formula	symmetry	case	method	lowest phonon frequency (over a small supercell's wavevectors without the translations, negative if imaginary, at 21% tensile strain) [THz]	lowest phonon frequency (over a small supercell's wavevectors without the translations, negative if imaginary, at 30% tensile strain) [THz]
cubic SiC	F-43m	uniaxial strain εzz, z ⊥ (100), εxx = εyy = εxy = 0	r²SCAN	7.43	5.34